First-principles data

Task: estimate the optB88-vdW//r2SCAN+rVV10 result for the reaction O-H* + GaMe3 → O-GaMe2* + CH4 (GaMe3 = trimethylgallium) on OH-terminated amorphous Al2O3 (7.2 OH nm⁻²) (1.11 nm² cell) (remark: r2SCAN+rVV10 missed its lab check on barriers; includes a surface proton's move; one patch of a glass that a learned potential made; the slab has a lower form).
Answer: activation barrier from the adsorbed state 0.40 eV

Task: estimate the r2SCAN+rVV10 result for a Pbcn HfO2 (100) slab in vacuum (6 cation layers) (indexed on a 4.9 × 5.7 × 5.2 Å cell, in-plane lattice relaxed, with areas as cut, bare) (remark: not checked against measurements).
Answer: average bond length of 2-fold coordinated surface O 1.96 Å, mean Bader charge of 2-coordinate oxygen at the surface -1.22 e, average bond length of 3-fold coordinated surface O 2.08 Å and mean Bader charge of 3-coordinate oxygen at the surface -1.30 e

Q: What does optB88-vdW//rev-vdW-DF2 give for WOBr adsorbed on W(110) (remark: the same calculation in rev-vdW-DF2 missed its lab check on binding energies)?
A: The adsorption Gibbs free energy ΔG_ads(T, p) at T = 200 °C and p = 10 Pa, harmonic approximation is -5.14 eV, the adsorption Gibbs free energy ΔG_ads(T, p) at T = 300 °C and p = 10 Pa, harmonic approximation is -4.84 eV and the adsorption Gibbs free energy ΔG_ads(T, p) at T = 400 °C and p = 10 Pa, harmonic approximation is -4.54 eV.

Q: What does PBEsol on HSE06 geometries give for technetium incorporated on the gallium sublattice in ZnGaInO4 (P2/m) (Ga and Zn ordered in rows, charge +3, spin 1/2, about Cs symmetry, nucleus: In with 6 O at 2.11 to 2.37 Å, 3.7 Å from the atom with the most spin, mean of 2 alike) (remark: the isotropic part lacks core polarization)?
A: The indium-115 isotropic HFC constant is 17.4 MHz and the b(¹¹⁵In) (A∥ = a + 2b) is 1.41 MHz.

Q: What does PBEsol ΔSCF on r2SCAN+rVV10 geometries give for an N atom (bonded to 3 C, and to Ru of the surface; one of 2 alike) of intact adsorbed 1,3-dimethylimidazol-2-ylidene on bare Ru(0001) (coverage 0.99 per nm²) (remark: not checked against measurements)?
A: The core-level N 1s binding-energy shift (relative to N bonded to 3 C in gaseous IMe, after adding the adsorbate-free surface's work function) is -0.43 eV.

Q: What does r2SCAN ΔSCF on r2SCAN+rVV10 geometries give for a Cl atom (bonded to Si, and to Ti of the surface; Cl-Si 2.24 Å, Cl-surface Ti 2.62 Å; one of 2 alike) of intact adsorbed Si2Cl6 on bare TiN(100) (coverage 0.86 per nm²) (remark: not checked against measurements; partly dissociated, with a bond stretched by over 18%)?
A: The ΔBE(Cl 2p3/2) vs. Cl bonded to Si in Si2Cl6(g) (adsorbate-free surface work function Φ added) is -4.32 eV, the Cl 2p3/2 initial-state shift vs. Si-bound Cl in Si2Cl6(g), adsorbate-free surface work function added is -1.93 eV and the screening term in ΔE_B(Cl 2p3/2) relative to Si-bound Cl in Si2Cl6(g), with the adsorbate-free work function φ added to the Fermi-referenced E_B is -2.39 eV.

Q: What does one-shot HSE06 on r2SCAN+rVV10 orbitals and geometries give for a free-standing ZrO2 slab (parent phase: polar orthorhombic Pca21, orientation: (100), cation layers: 8) (polar axis c, with 2 × (O replaced by 2 F) on each face per 26 Å² cell) (remark: not checked against measurements; the k-mesh can miss a band edge)?
A: The electron affinity measured from the bulk E_C to the mean of the two surface vacuum levels is 4.52 eV.

Q: What does r2SCAN+rVV10 give for perovskite (SrTiO3)_4 containing 1 substitutional Zr at Ti positions ((001) film clamped to the lattice of SrMoO3, space group P1) (remark: not checked against measurements; for one orientation of the dopants)?
A: The mean Sr–X distance (X = bonded atom) is 2.740 Å, the d_min of Sr bonds is 2.551 Å, the effective coordination number of Sr is 10.5, the greatest distance of any Sr atom from its ideal site is 0.13 Å, the mean Zr–X distance (X = bonded atom) is 2.072 Å and the d_min of Zr bonds is 2.055 Å.

Task: estimate the CCSD(T)//ωB97X-D3(BJ) result for the gas-phase dissociative electron attachment e⁻ + GeMe2(NH2) → GeMe(NH2)⁻ + CH3 (remark: not checked against measurements).
Answer: E_th (thermochemical, 0 K) 1.49 eV

Q: What does DFT (PBEsol) give for the step running along the [1-10] direction on the (110) facet of nickel monoaluminide (Pm-3m, cubic) (unreconstructed, one layer high, from the vicinal (3 3 -1) surface with terraces 8.6 Å wide, second lowest-energy edge termination in PBEsol at midway chemical potentials, whose least coordinated atom is Ni with 7 neighbours, with 0.5 fewer Al atoms per period than the crystal and its terraces would have, for the Al atom with 11 neighbours within 2.98 Å)?
A: The atomic shift from the bulk-truncated position perpendicular to the vicinal plane (positive toward the vacuum) is 0.15 Å and the mean bond-length relaxation (d − d_bulk)/d_bulk is 1.1 %.

Task: estimate the HSE06 hybrid DFT result for (Al, W)-codoped t-ZrO2 (P42/nmc) with dopants on 6.25% and 3.12% of cation sites, respectively (stress-free, one quasi-random Zr29Al2WO64 cell) (remark: not checked against measurements; the tetragonal cell is distorted, and is tetragonal only on average).
Answer: calculated E_g (counting any defect levels) 4.67 eV

Q: What does HSE06 hybrid DFT give for an O vacancy near the interface of amorphous SiO2 on amorphous InGaZnO4 (4.3 Å into the amorphous InGaZnO4 from interface 2, at a site bonded to 4 Zn) (remark: one site in one model)?
A: The net magnetic moment (spin only) in charge state +2 is 0.00 Bohr magnetons and the minimum Zn–Zn distance across the vacancy (q = +2) is 3.08 Å.

Task: estimate the r2SCAN+rVV10 on rescaled rev-vdW-DF2 geometries result for a single Cl-for-Ir substitution 2.3 Å under the mixed Al–Ir termination of IrAl(110) (Cl relaxes off the site) (remark: the same calculation in rev-vdW-DF2 missed its lab check on pure metals; metastable, as the impurity lies over 1 eV lower away from the site).
Answer: E_sub (Cl from HCl(g) − ½H2(g), Ir to Ir(s)) 4.70 eV and segregation energy relative to the equivalent site 4.4 Å below the surface (negative if this site is favored) -1.18 eV

Task: estimate the r2SCAN meta-GGA result for the O_i defect in β-silicon nitride (P63/m, hexagonal) (charge 0, Cs symmetry).
Answer: bond length r(O–N) in the defect centre 1.513 Å and net μ_spin 0 Bohr magnetons

Q: What does rev-vdW-DF2 give for NiCl* → Ni* + Cl* on Si-terminated NiSi2(111) (remark: this method puts whole depositions too far uphill)?
A: The ΔE of reaction with adsorbates at infinite separation is -0.23 eV.

Task: estimate the r2SCAN ΔSCF result for an O atom (neighbours Ga at 1.87 Å (which has 4 O), Ga at 1.88 Å (4 O), Ga at 1.92 Å (4 O); 3.11 Å from the defect) at an O vacancy holding one H (charge +1; as H on metal; the missing O was bonded to 3 Ga; nearest metals Ga at 1.9 Å, Ga at 2.2 Å, Ga at 2.3 Å, Ga at 3.3 Å and Ga at 3.7 Å) in Ga2O3 in the amorphous phase (remark: not checked against measurements; a learned potential made the glass; without the cell's charged background, about 0.2 eV higher per unit of positive charge).
Answer: O 1s chemical shift in binding energy, referenced to the average of all O sites in the defect-free film 0.76 eV

Q: What does PBEsol + Boltzmann transport with electron-phonon scattering give for AlSiSr (P-6m2, hexagonal) (remark: the same calculation in r2SCAN missed its lab check on Hall coefficients for a constant mean free path; the functionals disagree on the Hall coefficient's sign)?
A: The ordinary low-field Hall coefficient R_H for B ∥ a at 295 K (negative for electrons) is 1.05 ×10⁻¹⁰ m³/C, the initial slope dρ_H/dB of the ordinary Hall resistivity at 295 K for B ∥ c (negative if electron-like) is -2.42 ×10⁻¹⁰ m³/C and the ordinary R_H at 295 K (low-field limit, directional average, negative if electron-like) is -0.105 ×10⁻¹⁰ m³/C.

Task: estimate the RPBE//r2SCAN+rVV10 result for the etch step *RhBr + *Br → RhBr2(g) (the Rh is an adatom, and takes Br from the terrace) on Rh(111) with its terrace covered by 4.0 Br per nm² (0.99 nm² cell) (remark: not checked against measurements; another form of the site takes a further ligand with no barrier; its electronic state is in doubt; r2SCAN+rVV10's magnetism here may be an artefact; the open-shell product is less sure).
Answer: ΔE_rxn including desorption of the products 2.20 eV

Q: What does r2SCAN meta-GGA give for the Se_C defect in 4H-silicon carbide (in its lowest form at each charge) (remark: not checked against measurements)?
A: The P_min (q = +1, E_F at VBM), lowest principal value of the elastic dipole tensor P_ij (P > 0 for expansion) is 16.3 eV, the P_2 (principal elastic dipole components ordered P_1 ≤ P_2 ≤ P_3, positive = expansive), q = +1, E_F = E_VBM is 21.3 eV and the elastic dipole tensor, max. principal value (q = +1, E_F at VBM, > 0 for expansion) is 22.6 eV.

Q: What does HSE06 ΔSCF on r2SCAN geometries give for a Zn atom (neighbours O at 2.04, 2.04, 2.07 and 2.08 Å; H at 1.68 Å; nearest metal Zn at 2.72 Å; 1.68 Å from the defect) at interstitial H (charge -1; as H on metal; nearest metals Zn at 1.7 Å, Zn at 1.7 Å, Zn at 2.6 Å, In at 3.0 Å and Zn at 3.1 Å) in indium zinc oxide (amorphous, 1 In per 3 Zn) (remark: not checked against measurements; a learned potential made the glass; usually not the lowest form at this charge; includes a lasting rearrangement of the glass; without the cell's charged background, about 0.2 eV higher per unit of positive charge)?
A: The Zn 2p chemical shift in binding energy, referenced to the average of all Zn sites in the defect-free film is -0.30 eV.

Q: What does rev-vdW-DF2//r2SCAN+rVV10 give for a neutral Al atom on Si's site in 4H-polytype SiC(11-20) covered by H (1.07 nm² cell) (remark: r2SCAN+rVV10 missed its lab check)?
A: The segregation energy from the fifth atomic layer to the top atomic layer (negative if favourable) is 0.34 eV, the segregation energy from the fifth atomic layer to the second atomic layer (negative if favourable) is 0.10 eV, the energy change on moving the solute from the fifth to the third atomic layer (negative if favourable) is 0.00 eV, the segregation energy from the fifth atomic layer to the fourth atomic layer (negative if favourable) is 0.01 eV and the segregation energy from the fifth atomic layer to the top atomic layer, with that site's H gone to the gas as ½ H2 (negative if favourable) is -0.56 eV.

Task: estimate the r2SCAN ΔSCF on r2SCAN+rVV10 geometries result for a Cl atom (in CH3AlCl; bonded to Al) of reacted AlMe2Cl (split into CH3AlCl (on Si) and CH3 (on Si)) on clean Si(100)-p(2×2) with buckled dimers (coverage 0.85 per nm²) (remark: not checked against measurements; other products may be lower).
Answer: core-level Cl 2p3/2 binding-energy shift (relative to Cl bonded to Al in gaseous AlMe2Cl) -1.99 eV, initial-state part of the Cl 2p3/2 shift (relative to Cl bonded to Al in gaseous AlMe2Cl) -0.22 eV and final-state (screening) part of the Cl 2p3/2 shift (relative to Cl bonded to Al in gaseous AlMe2Cl) -1.77 eV

Q: What does HISS + transition-state theory with r2SCAN prefactors give for vacant O site in amorphous In–Zn oxide (In:Zn = 2:1) (168-atom sample no. 7) (remark: a learned potential made the glass; not checked against measurements; corrected for the glass's own relaxation)?
A: The log10(D [cm²/s]) (q = +2, T = 100 °C) is -22.5, the log10(D [cm²/s]) (q = +2, T = 200 °C) is -18.0, the log10(D [cm²/s]) (q = +2, T = 300 °C) is -15.1 and the log10(D [cm²/s]) (q = +2, T = 400 °C) is -13.1.

Task: estimate the ωB97M-V without VV10//ωB97X-D3(BJ) result for gaseous LaCp (name: (cyclopentadienyl)lanthanum) (remark: not checked against measurements; a ground state's spin is unsure; spin-contaminated).
Answer: mean static electronic polarisability 36.7 Å³